DFT results

- ScRhPt₂ (P4/mmm), tantalum-on-scandium substitution (Ta_Sc), 1 in 8: rev-vdW-DF2 N(E) within ~0.4 eV of EF 0.749 states/eV per atom
- NiBi2F8 (C2/m): r²SCAN+rVV10 (remark: not the ground state) mean interlayer distance 4.030 angstrom
- SrMg₂P₂O₈(101̄1) surface (P3̄), 7.8 Å film: HSE06 valence band maximum below the vacuum level 7.5 eV
- K3NaAu2Bi2 (Pm), Ag substituting for Au, 1 in 8: r2SCAN unit-cell parameter a 6.307 angstrom, cell parameter along the b axis 6.443 angstrom, unit-cell edge length c 6.828 angstrom, doped-site bond distance d_avg, averaged over the 2 nearest neighbours 2.784 angstrom, change in cell volume per atom 0.132 %
- Ca₂Cu₂Si(010) surface (C2/c), 11.0 Å film: HSE06 WF 3.1 eV
- GaSb (P4₂/mnm): CHGNet 0.3.0 (machine-learned potential) (remark: doubtful: it relaxed to a cell whose proportions differ from the given one's by over 8%) atomic volume 31 Å³ per atom
- LaAuSi (P63/mmc), neutral La interstitial, 24-atom cell, from the pure elements: optPBE-vdW (remark: doubtful: it includes the strain energy of another functional's geometry) defect formation energy 2.5 eV
- Li₂TlAsS₄ (I4̄2m), magnesium-on-lithium substitution (Mg_Li), 1 in 8: r2SCAN unit-cell parameter a 6.630 angstrom, unit-cell edge length c 8.297 angstrom, doped-site bond distance d_avg, averaged over the 4 nearest neighbours 2.494 angstrom, change in cell volume per atom 0.531 %